Q: What does HSE06 on r2SCAN geometries give for an O atom (neighbours Ga at 1.82 Å (which has 3 O), Zn at 2.01 Å (5 O), In at 2.18 Å (6 O), Zn at 2.47 Å (5 O); 2.62 Å from the defect) at an O vacancy holding two H (charge +1; as one H on metal and a hydroxyl; the missing O was bonded to 2 Ga and 2 Zn; nearest metals Zn at 1.7 Å, Ga at 1.9 Å, Ga at 2.3 Å, Zn at 2.5 Å and Ga at 3.4 Å) in amorphous In-Ga-Zn-O (In:Ga:Zn = 1:3:2) (remark: a learned potential made the glass; it may ionize in a larger cell; this form is never the stable one in HSE06)?
A: The s-like net spin within the atom's PAW radius is 0.007 electrons and the np↑ − np↓ within the atomic PAW sphere is 0.046 electrons.